Calculated properties

SCAN+rVV10 run on ZrO2 (C2/m), neutral missing Zr atom (v_Zr) (site 2 of 2), O-rich limit, 36-atom supercell (remark: doubtful: it includes the strain energy of another functional's geometry) finished: ΔE_f = 6.14 eV
DFT-r2SCAN run on Nb2Mo2C3 (C2/m), Ti dopant on a Nb site (Ti_Nb), 1-in-8 replacement finished: energy of substitution = -0.92 eV
MS0 run on Zr4InC2S (P-6m2), neutral missing S atom (v_S), 32-atom simulation cell finished: mean density of states in a window of roughly ±0.4 eV centred on E_F = 0.282 states/eV per atom
MACE-MPA-0 (machine-learned potential) run on K2ZrCl4Br2 (I4/m) finished: G_Hill = 4.37 GPa, Hill-averaged Young's modulus = 10.96 GPa, C11 = 11.53 GPa, C12 = 2.84 GPa, C13 = 6.07 GPa, C33 = 16.00 GPa
DFT-r2SCAN run on KGeTaS5 (P-1), Mo dopant on a Ta site (Mo_Ta), 1-in-6 replacement finished: unit cell dimension a = 6.985 angstrom, unit-cell edge length b = 7.119 angstrom, lattice parameter c = 9.009 angstrom, average distance from the impurity site to the 6 nearest atoms = 2.441 angstrom, relative change in volume per atom = -0.096 %
HSE06+D3 run on H3CdSI3 (P1) finished: V/N = 30.4 Å3/atom
SOGGA run on HfTi4C2N3 (R3m), Sn dopant on a Ti site (Sn_Ti) (site 3 of 4), 1-in-16 replacement (remark: doubtful: it includes the strain energy of another functional's geometry) finished: energy of substitution = 6.08 eV
DFT-PBEsol run on (110) Sc2RuNi surface (Fm-3m), d_slab = 4.4 Å finished: surface energy σ = 1.72 J/m²